Calculated properties

compound, space group, system, functional, remark, result
gas-phase exchange reaction between BCl₃ and Si(CH₃)₃N(CH₃)₂ to form BCl₂N(CH₃)₂ + SiCl(CH₃)₃, -, -, transition-state theory with Eckart tunneling on ωB97M-V//ωB97X-D3(BJ), "not checked against measurements; overstated, as the saddle lies below the reactants", "log10 of the rate constant in cm³ molecule⁻¹ s⁻¹ (100 °C, high-pressure limit) -17.0; log10 of the rate constant in cm³ molecule⁻¹ s⁻¹ (200 °C, high-pressure limit) -16.9; log10 of the rate constant in cm³ molecule⁻¹ s⁻¹ (300 °C, high-pressure limit) -16.8; log10 of the rate constant in cm³ molecule⁻¹ s⁻¹ (400 °C, high-pressure limit) -16.7"
beta-silicon carbide, -, "substitutional Cr on the Si site, spin state with total moment 1 μB for defect charge +1 and 2 μB for defect charge 0", DD-r2SCAN, -, mass-weighted displacement ΔQ between the charge states (+1/0) 0.58 amu^½ Å; largest displacement of an atom between the charge states (+1/0) 0.06 Å
β-ZrF4(100), -, "reaction Zr(acnac)2* + 2 F* → Zr vacancy + ZrF2(acnac)2(g) (acnac = 4-iminopent-2-en-2-olate) at a top Zr atom (originally bonded to 6 F), 1.54 nm² cell", r2SCAN+rVV10, not checked against measurements; a state may be metastable; crowded by its periodic images, desorption energy of the etch product 4.08 eV
third transition state in the aqueous oxidation of the Si-Si bond of SiF3-SiH2SiH3 (a cluster model of silicon) by HO2⁻, -, "3 further explicit waters, etchant at 1 mol/L, multistep oxidation; at this point: Si-O breaks", B3LYP-D4/C-PCM, -, Si-Si distance (bond to the leaving group) 2.380 Å; magnitude of the imaginary frequency 42 cm-1
the reaction BH3* → BH2* + H* on Ir(111) precovered with 21.3 B per nm², -, 1.03 nm² cell, rev-vdW-DF2, "this method missed its lab check on clean surfaces' barriers; the surface itself rearranges; the layer rearranges into a higher form than its reference, and a lower one may exist; the search may have missed a lower arrangement of the layer; the clean surface's value is doubtful", "energy of the transition state less that on the clean surface, both relative to the gas 0.74 eV"
reaction Ru(C6H6)(chd)* → Ru(C6H6)* + chd* on Ru(10-15) precovered with 5.9 NH per nm², -, "1.69 nm² cell, chd: 1,3-cyclohexadiene", r2SCAN+rVV10//rev-vdW-DF2, "the same calculation in rev-vdW-DF2 missed its lab check on clean surfaces' barriers; the barrier may be far too high, as the path may not begin at the reactant's lowest pose; the layer rearranges into a higher form than its reference, and a lower one may exist; the search may have missed a lower arrangement of the layer; DFT didn't follow the whole path", energy of the transition state relative to the gas-phase reactant -1.52 eV
wurtzite AlN, P63mc, "S on N's site next to a vacancy of Al, net spin 1 μB at charge -1 and 0 μB at charge -2", DD-r2SCAN, such values missed their lab check, emission width at 0 K (electron capture at charge -1) 0.58 eV; emission width at 0 K (hole capture at charge -2) 0.57 eV
"surface reaction Si₂Cl₆* → SiCl₂SiCl₃* + Cl* on NiSi (111), Ni/Si-terminated, carrying 5.2 Cl per nm² beforehand", -, lateral cell area: 1.16 nm², harmonic transition-state theory on optB88-vdW//rev-vdW-DF2, "the same calculation in rev-vdW-DF2 missed its lab check on clean surfaces' barriers; the barrier may be too high, as the path starts above the reactants' lowest state; the layer rearranges into a higher form than its reference, and a lower one may exist; the search may have missed a lower arrangement of the layer; may be too fast, as any rise to the separated fragments isn't counted", "log10 of the forward rate constant in s⁻¹ (200 °C) -4.7; log10 of the forward rate constant in s⁻¹ (300 °C) -1.8; log10 of the forward rate constant in s⁻¹ (400 °C) 0.3; log10 of the reaction probability per collision from the gas (300 °C, if the layer doesn't block it) -13.2"